Task: estimate the r²SCAN+rVV10 result for KTbTe4 (P4/nbm).
Answer: me* (∥ ab) 0.40 m0 and me* along c 7.2 m0

Task: estimate the r²SCAN+rVV10 result for Ba2 Rb3 Te6 U1 (C2/m, No. 12).
Answer: effective electron mass at 2° to the a direction 2.3 m0, b-axis electron effective mass 8.3 m0 and electron mass 2° off the ab-plane normal 18 m0